{"formula": "Pm3AuO6", "sg": "P-1", "xc": "r2SCAN meta-GGA", "distance between the nearest gold and oxygen atoms [Å]": 2.00, "distance between the nearest promethium and oxygen atoms [Å]": 2.28}
{"formula": "CuCrO2", "sg": "C2/m", "xc": "r²SCAN+U", "distance between the nearest copper and oxygen atoms [Å]": 1.84, "distance between the nearest chromium and oxygen atoms [Å]": 1.99}
{"formula": "CaPtH3", "sg": "C2/c", "xc": "r2SCAN meta-GGA", "distance between the nearest platinum and hydrogen atoms [Å]": 1.64, "distance between the nearest calcium and hydrogen atoms [Å]": 2.34}
{"formula": "NiTe2O5", "sg": "Pnma", "xc": "r²SCAN+U", "distance between the nearest tellurium and oxygen atoms [Å]": 1.88, "distance between the nearest nickel and oxygen atoms [Å]": 2.03}
{"formula": "La8ZnIn3", "sg": "Cmc21", "xc": "r2SCAN meta-GGA", "distance between the nearest lanthanum and zinc atoms [Å]": 3.10, "distance between the nearest lanthanum and indium atoms [Å]": 3.25}
{"formula": "Pt9Zn2Sb", "sg": "P4/mmm", "xc": "r2SCAN meta-GGA", "distance between the nearest platinum and zinc atoms [Å]": 2.73, "distance between nearest platinum atoms [Å]": 2.75, "distance between the nearest platinum and antimony atoms [Å]": 2.78}
{"formula": "Pt12Ga3Sn", "sg": "P4/mmm", "xc": "r2SCAN meta-GGA", "distance between the nearest platinum and gallium atoms [Å]": 2.74, "distance between nearest platinum atoms [Å]": 2.75, "distance between the nearest platinum and tin atoms [Å]": 2.78}
{"formula": "CsBe2PH2", "sg": "Cmcm", "xc": "r2SCAN meta-GGA", "distance between the nearest beryllium and hydrogen atoms [Å]": 1.52, "distance between the nearest beryllium and phosphorus atoms [Å]": 2.17, "distance between the nearest cesium and hydrogen atoms [Å]": 3.26}
{"formula": "Mg2GeBi", "sg": "R3m", "xc": "r²SCAN+rVV10", "distance between the nearest magnesium and germanium atoms [Å]": 2.75, "distance between the nearest germanium and bismuth atoms [Å]": 2.82}
{"formula": "RbSnF3", "sg": "P21/c", "xc": "r2SCAN meta-GGA", "distance between the nearest tin and fluorine atoms [Å]": 2.02, "distance between the nearest rubidium and fluorine atoms [Å]": 2.75}
{"formula": "MgCuAu6", "sg": "P4/mmm", "xc": "r2SCAN meta-GGA", "distance between nearest gold atoms [Å]": 2.85, "distance between the nearest copper and gold atoms [Å]": 2.85, "distance between the nearest magnesium and gold atoms [Å]": 2.88}
{"formula": "CsZnPuCl6", "sg": "P312", "xc": "r²SCAN+U", "distance between the nearest zinc and chlorine atoms [Å]": 2.48, "distance between the nearest plutonium and chlorine atoms [Å]": 2.74, "distance between the nearest cesium and chlorine atoms [Å]": 3.49}
{"formula": "LiScC", "sg": "F-43m", "xc": "r2SCAN meta-GGA", "distance between the nearest lithium and carbon atoms [Å]": 2.30, "distance between the nearest scandium and carbon atoms [Å]": 2.30}
{"formula": "La3Ni7Ga4", "sg": "C2/m", "xc": "r2SCAN meta-GGA", "distance between the nearest nickel and gallium atoms [Å]": 2.43, "distance between nearest nickel atoms [Å]": 2.45, "distance between the nearest lanthanum and nickel atoms [Å]": 2.84}
{"formula": "Hg3TeCl4", "sg": "Pbca", "xc": "r²SCAN+rVV10", "distance between the nearest mercury and chlorine atoms [Å]": 2.39, "distance between the nearest mercury and tellurium atoms [Å]": 2.66}
{"formula": "Rb2AuInI6", "sg": "P1", "xc": "r²SCAN+rVV10", "distance between the nearest gold and iodine atoms [Å]": 2.56, "distance between the nearest indium and iodine atoms [Å]": 2.72, "distance between the nearest rubidium and iodine atoms [Å]": 3.55}
{"formula": "AsP3", "sg": "Pm", "xc": "r²SCAN+rVV10", "distance between nearest phosphorus atoms [Å]": 2.23, "distance between the nearest arsenic and phosphorus atoms [Å]": 2.33}
{"formula": "CuHg(SeO3)2", "sg": "P21/c", "xc": "r2SCAN meta-GGA", "distance between the nearest selenium and oxygen atoms [Å]": 1.70, "distance between the nearest copper and oxygen atoms [Å]": 1.92, "distance between the nearest mercury and oxygen atoms [Å]": 2.22}
{"formula": "Rh5In6", "sg": "Immm", "xc": "r2SCAN meta-GGA", "distance between the nearest rhodium and indium atoms [Å]": 2.74}
{"formula": "K2ZrGe2O7", "sg": "C2/c", "xc": "r2SCAN meta-GGA", "distance between the nearest germanium and oxygen atoms [Å]": 1.73, "distance between the nearest zirconium and oxygen atoms [Å]": 2.08, "distance between the nearest potassium and oxygen atoms [Å]": 2.69}
{"formula": "La8IrPt2", "sg": "C2/m", "xc": "r2SCAN meta-GGA", "distance between the nearest lanthanum and iridium atoms [Å]": 2.80, "distance between the nearest lanthanum and platinum atoms [Å]": 3.01}
{"formula": "CaPd2Au4", "sg": "I4/mmm", "xc": "r2SCAN meta-GGA", "distance between nearest palladium atoms [Å]": 2.70, "distance between nearest gold atoms [Å]": 2.78, "distance between the nearest calcium and gold atoms [Å]": 2.93}
{"formula": "YMgCu", "sg": "Cmcm", "xc": "r2SCAN meta-GGA", "distance between nearest magnesium atoms [Å]": 2.86, "distance between the nearest magnesium and copper atoms [Å]": 2.87, "distance between the nearest yttrium and copper atoms [Å]": 2.93}
{"formula": "Sc6ON2", "sg": "C2/m", "xc": "r2SCAN meta-GGA", "distance between the nearest scandium and nitrogen atoms [Å]": 2.20, "distance between the nearest scandium and oxygen atoms [Å]": 2.23}